When a C atom (bonded to H, O and 2 C) of intact adsorbed iPrOH on hydroxylated m-HfO₂(001) at a bridging OH coverage of 7.6 nm⁻² (adsorbate coverage of 0.95 per nm²) is calculated with r2SCAN ΔSCF on r2SCAN+rVV10 geometries (remark: its lab check passed, but had no case like this), the BE(C 1s) relative to E_vac of the surface prior to adsorption (single-line experimental calibration) is 292.09 eV. We ran RPBE ΔSCF on r2SCAN+rVV10 geometries on a C atom (in C5H4; bonded to 2 C, and to 2 W of the surface) of the adsorbed product of the step C5H5* → C5H4* + H* (earlier: Cp is adsorbed alone) on bare W(110) slab (adsorbate coverage of 0.88 per nm²) (remark: its lab check passed, but had no case like this; the product may have lower forms) and found that its binding energy of the C 1s photoemission line (zero at the Fermi level, calibrated using one measured line) is 284.06 eV. We ran PBEsol ΔSCF on r2SCAN+rVV10 geometries on a C atom (bonded to 3 H and Zn; one of 2 alike) of intact adsorbed ZnMe2 on bare Ru(0001) (coverage 0.99 per nm²) (remark: its lab check passed, but had no case like this; at best metastable, as a reacted form is lower) and found that its binding energy of the C 1s photoemission line (zero at the Fermi level, calibrated using one measured line) is 283.31 eV. When a C atom (bonded to 3 H and C; one of 2 alike) of intact adsorbed acetone on hydroxylated m-ZrO₂(-111) at a bridging OH coverage of 4.5 nm⁻² (adsorbate coverage of 0.75 per nm²) is calculated with HSE06 ΔSCF on r2SCAN+rVV10 geometries (remark: its lab check passed, but had no case like this; a bond of the surface opens), the BE(C 1s) relative to E_vac of the surface prior to adsorption (single-line experimental calibration) is 289.62 eV. We ran PBEsol ΔSCF on r2SCAN+rVV10 geometries on a C atom (in C8H26HfN4; bonded to 3 H and N; C-N 1.46 Å) of reacted Hf(NMe2)4 (turned into C8H26HfN4 (with H2 from the slab, on O)) on OH-terminated amorphous Ta₂O₅ (4.7 OH nm⁻²) (adsorbate coverage of 0.79 per nm²) (remark: its lab check passed, but had no case like this; one small patch, and a learned potential made the glass; the surface is metastable, as it has a lower form; other products may be lower) and found that its BE(C 1s) relative to E_vac of the surface prior to adsorption (single-line experimental calibration) is 289.73 eV. We ran r2SCAN ΔSCF on r2SCAN+rVV10 geometries on a C atom (in a molecule with no bond to the surface; bonded to 3 H and N; one of 3 alike) of intact adsorbed NMe3 on Si(100)-(2×1) with one OH and one H coadsorbed on each dimer in a non-alternating arrangement along the row (adsorbate coverage of 0.85 per nm²) (remark: the surface is metastable, as it has a lower form) and found that its BE(C 1s) relative to E_vac of the surface prior to adsorption (single-line experimental calibration) is 290.68 eV. We ran HSE06 ΔSCF on r2SCAN+rVV10 geometries on a C atom (in C2H6O2Sb; bonded to 3 H and C) of the adsorbed product of the step O-Sb(OEt)2* + H2O → O-Sb(OH)(OEt)* + EtOH (earlier: Sb(OEt)3 binds at O-H and loses OEt as EtOH) on (101) surface of α-cristobalite SiO₂ with a single-silanol density of 4.9 nm⁻² (adsorbate coverage of 0.61 per nm²) (remark: its lab check passed, but had no case like this; the product may have lower forms; less sure, as electrons probably drifted into a level that the hole pulls down) and found that its BE(C 1s) relative to E_vac of the surface prior to adsorption (single-line experimental calibration) is 290.57 eV. When a C atom (in C4H10AlO; bonded to 3 H and Al) of reacted AlMe2(OiPr) (split into C4H10AlClO (with Cl from the slab, with no bond to the surface) and CH3 (on Ge)) on Cl/Si₀.₅Ge₀.₅(100)-(2×1) with two Cl per dimer, one on each atom (adsorbate coverage of 0.82 per nm²) is calculated with r2SCAN ΔSCF on r2SCAN+rVV10 geometries (remark: its lab check passed, but had no case like this; one random arrangement of the alloy; other products may be lower), the BE(C 1s) relative to E_vac of the surface prior to adsorption (single-line experimental calibration) is 289.09 eV. When a C atom (in C8H21N3Ta; bonded to N and 3 C) of the adsorbed product of the step N-Ta(NtBu)(NEt2)2* + NH3 → N-Ta(NtBu)(NH2)(NEt2)* + HNEt2 (earlier: Ta(NtBu)(NEt2)3 binds at N-H and loses NEt2 as HNEt2) on β-Si₃N₄(0001) surface with 6.0 NH₂ and 6.0 NH groups per nm² (adsorbate coverage of 0.67 per nm²) is calculated with r2SCAN ΔSCF on r2SCAN+rVV10 geometries (remark: its lab check passed, but had no case like this; the product may have lower forms), the BE(C 1s) relative to E_vac of the surface prior to adsorption (single-line experimental calibration) is 290.16 eV.